DFT results

r2SCAN meta-GGA predicts that Ca on top of AlSb (001) has an interface energy E_int of -2.48 J/m2.
HSE06 with spin–orbit coupling gives the junction between AlxGa1−xN (x = 0.6875) and AlN (substrate: AlN(0001)) (remark: this method failed a lab check: barrier for holes) a valence band lineup (first layer measured from the second layer) of 0.279 eV.